Pd4Y3 (space group R-3), Au_Pd defect (site 2 of 3), 12.5% Au-doped by DFT-PBEsol -> density of states within about 0.4 eV of the Fermi energy 0.565 states/eV per atom
AlScYN3 (space group P3m1), neutral Vac_N defect (next to 3 Sc and 3 Y), 24-atom host supercell, chemical potentials taken from the elemental phases by DFT-PBE -> E_form 3.83 eV